Crystal	Space group	Functional	Calculated band gap [eV]
RbAu2TaSe4	P2	HSE06	1.73
Y<sub>3</sub>Bi<sub>4</sub>O<sub>8</sub>Cl<sub>5</sub>	#99	HSE06	1.60
Cd(OH)<sub>2</sub>·H<sub>2</sub>O	#36	HSE06	4.13
L-SbOF	-	HSE06	4.18
mercury cadmium sulfide Hg<sub>2</sub>CdS<sub>3</sub>	#5	DD-RSH-CAM with spin-orbit coupling	2.58
rubidium indium molybdenum oxide RbInMo<sub>2</sub>O<sub>8</sub>	#164	HSE06	5.85
lithium bismuth hafnium oxide LiBiHf<sub>2</sub>O<sub>6</sub>	#26	HSE06	4.75
KZnInAs2	I-4m2	HSEsol	0.89